DFT results

We ran DFT (r2SCAN) on a PdNb(1 1 0) slab (P4/mmm, #123) (7.9 Å film) and found that its surface energy is 2.3 J m-2.